With PBEsol, we obtain for O10 Ta3 V1 (Pm) (+1% biaxial strain in the (001) plane) a theoretical lowest direct bandgap of 1.502 eV.
Calculations on Cd1 Hg1 S2 (P3m1) (-2% uniaxial strain along [0001]) with LDA (remark: doubtful: the gap is so narrow that the bands may be crossed or inverted) yield a theoretical lowest direct bandgap of 0.065 eV.
Calculations on O4 Sn1 Zr1 (Cmmm) with HSE06@PBE yield a theoretical lowest direct bandgap of 4.041 eV.
Calculations on Ge1 Mg1 O6 Si1 Zn1 (R3) (+1% uniaxial strain along [0001]) with HSE06@PBE yield a theoretical lowest direct bandgap of 5.204 eV.
Calculations on fluorite-type MgF2 (Fm-3m) with PBE0@PBE yield a theoretical lowest direct bandgap of 10.05 eV. When MgF2 (P42/mnm) is measured, the band gap is 12.0 eV.
With HSEsol, we obtain for rhombohedral BaTiO3 (R3m) a theoretical lowest direct bandgap of 4.102 eV. In the lab, BaTiO3 (tetragonal, P4mm) shows a smallest direct gap of 3.13 eV (single crystal, 298 K, from k^2 extrapolation, optical absorption edge).
With GFN1-xTB (tight binding), we obtain for S7 Te1 W4 (Cm) (+1.6% uniaxial strain along [100], other dimensions held) a theoretical lowest direct bandgap of 1.924 eV.
Calculations on Ga3 N1 P2 (Cc) (+3% uniaxial strain along [100], other dimensions held) with HSE06@PBE yield a theoretical lowest direct bandgap of 1.657 eV.
Calculations on Ge4SSe3 (Pm) with r2SCAN yield a theoretical lowest direct bandgap of 1.197 eV.
Calculations on O3-NaCoO2 (R-3m) with PBE yield a theoretical lowest direct bandgap of 0.973 eV.
With HSE06@PBE, we obtain for β-GaS (+4.5% biaxial strain in the (0001) plane, other dimensions held) a theoretical lowest direct bandgap of 1.583 eV. As measured, unstrained GaS (hexagonal, P63/mmc) has a smallest direct gap of 3.05 eV.
With PBEsol, we obtain for K2Sr3La2O7 (Immm) (+1.2% uniaxial strain along [100]) a theoretical lowest direct bandgap of 2.317 eV.
Calculations on YSc2InN4 (P2/m) (+1.5% biaxial strain in the (001) plane) with AM05 yield a theoretical lowest direct bandgap of 0.679 eV.
With HSEsol, we obtain for Hf1 Mg2 O6 Zr1 (Fm-3m) a theoretical lowest direct bandgap of 2.059 eV.
Calculations on Mo3 S3 Te5 W1 (Cm) with optB88-vdW yield a theoretical lowest direct bandgap of 0.710 eV.
With PBE, we obtain for Al1 As2 Sc1 (P3m1) (on the lattice of GaAlAs2) a theoretical lowest direct bandgap of 1.639 eV.